r2SCAN + SOC gives conduction electrons in orthorhombic LiLaGe2 (Pnma) (remark: The undoped crystal's own electrons and holes change the coefficient by 10 μV/K or more up to 10²¹ per cm³ at 300 K, up to 10²¹ at 600 K and up to 10²¹ at 900 K, and the second set's often at heavier doping and lower temperature too. Those values, of which some even have their sign reversed, hang on the overlap, and on giving electrons and holes the same relaxation time. r2SCAN can close a real gap. HSE06 gives these bands no gap) a S (600 K, doping 1e+19 cm⁻³) of 3 μV/K and a S (600 K, doping 1e+21 cm⁻³) of -8 μV/K.
HSE06 + SOC gives electrons in In4Sb2S9 (P-3c1) a S (600 K, doping 1e+18 cm⁻³) of -661 μV/K, a S (600 K, doping 1e+19 cm⁻³) of -464 μV/K, a S (600 K, doping 1e+20 cm⁻³) of -271 μV/K and a S (600 K, doping 1e+21 cm⁻³) of -97 μV/K.
r2SCAN + SOC predicts that electrons in RbCdZrF7 (Cmcm) has a S (600 K, doping 1e+21 cm⁻³) of -20 μV/K.
HSE06 + SOC gives conduction electrons in cubic Tl3VSe4 (I-43m) a S (600 K, doping 1e+18 cm⁻³) of -793 μV/K, a S (600 K, doping 1e+19 cm⁻³) of -594 μV/K, a S (600 K, doping 1e+20 cm⁻³) of -396 μV/K and a S (600 K, doping 1e+21 cm⁻³) of -201 μV/K.